Si, substitutional Er, q = +1, with off-site relaxation of the erbium atom by DFT-r2SCAN (remark: rough, as its electronic state depends on the k-points; sensitive to a small gap between the defect's levels) -> on-site force constant of Er along the softest direction 4.6 eV/Å², intermediate principal on-site spring constant k_mid of erbium 7.4 eV/Å², on-site spring constant k_max of erbium in the direction of greatest stiffness 14.3 eV/Å²
low-density amorphous structure of InGaZnO4 at 5.53 grams per cubic centimetre, In atom (bonded to 5 O; to 6 O without the defect; 3.84 Å from the defect) at interstitial H (charge -1; as H on metal; nearest metals Ga at 1.5 Å, Ga at 2.5 Å, Zn at 2.8 Å, Ga at 3.3 Å and Ga at 3.4 Å) by HSE06 on r2SCAN geometries (remark: such values missed their lab check, which had only other elements; a learned potential made the glass; usually not the lowest form at this charge; includes a lasting rearrangement of the glass) -> ¹¹⁵In quadrupolar coupling constant C_Q 307 MHz
amorphous SiC:H dielectric whose H atomic fraction is 42% (represented by Si40C44H60), reaction Si-H + NH3 → Si-NH2 + H2 of one molecule with one Si-H bond, at one Si–H bond of length 1.5 Å chosen for an energetically low product, with nearest neighbours 1 H and 3 C for the attacked atom and 1 Si for the leaving atom by rev-vdW-DF2 on r2SCAN+rVV10 geometries (remark: barely checked against measurements; the glass is a bond-switching model; other bonds change too; probably about 0.2 eV too low, to judge by coupled cluster on molecules; includes the molecule's move from another atom, where it may react more easily) -> reaction barrier measured from the molecule's most stable state beside the bond 1.14 eV
gas-phase reaction Te(OtBu)2 + NH3 → Te(NH2)(OtBu) + tBuOH by transition-state theory on ωB97M(2)//PBE0-D3(BJ) (remark: not checked against measurements; the barrier from the reactants' complex may be much higher) -> log10 of the pseudo-first-order rate coefficient (s⁻¹) at 200 °C under 100 Pa of the co-reactant -8.5, log10 of the pseudo-first-order rate coefficient (s⁻¹) at 300 °C under 100 Pa of the co-reactant -6.6, log10 of the pseudo-first-order rate coefficient (s⁻¹) at 400 °C under 100 Pa of the co-reactant -5.2
reaction Al(iPr-amd)(C2H5)2* → Al(iPr-amd)(C2H5)* + C2H5* on Al/Co-terminated CoAl(110), iPr-amd: N,N'-diisopropylacetamidinate by r2SCAN+rVV10//rev-vdW-DF2 (remark: this method puts whole depositions too far uphill; the slab's lower magnetic state isn't used) -> surface reaction energy ΔE, each adsorbate in its own cell -0.93 eV
short-circuited Ni(111)/wurtzite AlN(0001)/Ni(111) capacitor, 8 cation planes thick, fcc Ni strained to fit the film, abrupt single-domain model, at the interface that the polarization points toward by r2SCAN+rVV10 (remark: not checked against measurements) -> 2D density of Al(film)···Ni(electrode) close contacts 36.0 per nm², shortest distance from a film aluminum atom to an electrode nickel atom 2.46 angstrom, average Al–Ni contact length (Al in the film, Ni in the electrode) 2.71 angstrom
baddeleyite (ZrO2), Cu replacing Zr, charge 0, spin 1/2, about C1 symmetry, nucleus: O with 3 Zr at 2.08 to 2.18 Å and 1 O at 2.38 Å, 2.38 Å from the atom with the most spin by PBEsol on HSE06 geometries -> isotropic hyperfine interaction with the oxygen-17 nucleus -23.7 MHz, oxygen-17 anisotropic hyperfine constant b, defined by A∥ = a + 2b -35.0 MHz, ¹⁷O quadrupole coupling constant -3.21 MHz, ∫(ρ↑ − ρ↓) dV over the atom's Voronoi cell 0.224 electrons
(100) HfF4, reaction Hf(OCH3)* + 3 F* → Hf vacancy + HfF3(OCH3)(g) at a top Hf atom (originally bonded to 6 F), surface unit cell of 1.52 nm² by RPBE//r2SCAN+rVV10 (remark: not checked against measurements) -> desorption energy of the volatile etch product 1.07 eV
an extra La atom in amorphous Ga2O3, charge +3, mean over cells by DFT-r2SCAN (remark: a learned potential made the glass) -> Bader charge of La at the start of migration 2.23 e, M_tot (initial state of migration) 0 Bohr magnetons, first-neighbor distance of La at the starting point of the migration path 2.30 angstrom, distortion energy of the amorphous matrix in the initial state of migration 3.83 eV
cyclopentadienyl (Cp) adlayer on Mo(110), 1.75 nm² surface supercell by rev-vdW-DF2 (remark: not checked against measurements) -> average formation energy per adsorbed species at 4.0 per square nanometre, relative to CH4 and H2 in the gas phase 4.13 eV
lithium substituting for aluminum at the 180-degree domain wall on (10-10) in wurtzite AlN, inversion domain boundary of zigzag IDB* type, charge state -2, wall area per defect 93 Å², wall advancing as a flat plane by PBEsol on r2SCAN+rVV10 geometries (remark: not checked against measurements) -> domain-wall motion barrier without the defect, for the same wall area 2.868 eV
α-cristobalite SiO2(101) with 4.9 single silanols per nm², reaction O-H* + Zr(NEtMe)4 → O-Zr(NEtMe)3* + HNEtMe (first ligand exchange), 1.63 nm² cell by RPBE//r2SCAN+rVV10 (remark: not checked against measurements; other bonds change too) -> net reaction energy including product desorption, from separated reactants to separated products -1.62 eV, reaction energy to the adsorbed product state, referenced to the separated reactants, before desorption -0.89 eV, energy cost of desorbing the gaseous product from the surface -0.73 eV